Simulation summary

hybrid DFT (HSE06) run on InGeS3 (space group P-31m), P on S's site finished: transition level ε(+/0) measured from the VBM = 0.74 eV, transition level ε(+/0) measured down from the CBM = 1.17 eV, transition level ε(0/-) measured from the VBM = 0.76 eV, transition level ε(0/-) measured down from the CBM = 1.16 eV